DFT results

PET-OMat-S (machine-learned potential) gives LiBSe2 (I-42d, tetragonal) an elastic stiffness constant C44 of 37.51 GPa, a Poisson's ratio (Voigt–Reuss–Hill average) of 0.291, a polycrystalline longitudinal sound velocity of 4.650 km s⁻¹, a polycrystalline transverse sound velocity of 2.524 km s⁻¹ and a ΘD (elastic) of 319.6 K.
HSE06 gives CdIn2SiO6 (R3, rhombohedral) (R3 configuration, 62% heteroatomic pairs) an energy relative to the R-3 ordering of -3.264 meV/atom.